MgO, nitrogen–vacancy defect pair (N_O–V_O), charge +2, spin 1/2, about C2 symmetry, nucleus: Mg with 5 O at 2.03 to 2.11 Å and 1 N at 2.19 Å, 2.19 Å from the atom with the most spin, mean of 2 alike by hybrid DFT (HSE06) (remark: the isotropic part lacks core polarization) → ²⁵Mg Fermi contact term a_iso -4.26 MHz, anisotropic ²⁵Mg hyperfine coupling constant b (A∥ = a + 2b) -1.89 MHz